DFT-PBE gives 2H-gold (+1.6% isotropic strain within the (11-20) plane) a strain normal to the (11-20) plane of -2.628 %. DFT (r2SCAN) predicts that ordered In₀.₂Ga₀.₄Al₀.₄N [R3m, no. 160] (-1.6% isotropic strain within the (11-20) plane) has a strain normal to the (11-20) plane of 1.017 %. DFT (r2SCAN) predicts that MoHfN₂ [P-3m1, no. 164] (+0.8% isotropic strain within the (11-20) plane) has a strain normal to the (11-20) plane of -0.574 %. DFT-PBEsol gives Pt₂Mn₃W₃ [P-6m2, no. 187] (+1.5% isotropic strain within the (11-20) plane) a strain normal to the (11-20) plane of -1.268 %. DFT-PBEsol gives ordered Ga₀.₅Al₀.₅P₀.₅As₀.₅ [R3m, no. 160] (+1% isotropic strain within the (11-20) plane) a strain normal to the (11-20) plane of -0.573 %. DFT (r2SCAN) predicts that Mg2In2O5 [P63/mmc] (+2% biaxial strain in the (11-20) plane) has a strain normal to the (11-20) plane of -1.941 %. DFT-PBEsol gives wurtzite magnesium telluride (+2% isotropic strain within the (11-20) plane) a strain normal to the (11-20) plane of -1.998 %. DFT-PBEsol predicts that InAg [P-6m2, no. 187] (+1% isotropic strain within the (11-20) plane) has a strain normal to the (11-20) plane of -1.953 %. r2SCAN+D3(BJ) predicts that GaB₅N₆ [P-62m, no. 189] (-0.8% isotropic strain within the (11-20) plane) has a strain normal to the (11-20) plane of 0.249 %. DFT (LDA) gives ordered In₀.₅AlGa₀.₅S₃ [R3, no. 146] (+2.4% isotropic strain within the (11-20) plane) a strain normal to the (11-20) plane of -1.892 %. DFT-PBE predicts that NiAs-type molybdenum mononitride (-2.25% isotropic strain within the (11-20) plane) has a strain normal to the (11-20) plane of 1.798 %. DFT-PBEsol predicts that ordered Mg₀.₇₅Zn₀.₂₅O [P3m1, no. 156] (+1.5% isotropic strain within the (11-20) plane) has a strain normal to the (11-20) plane of -1.469 %.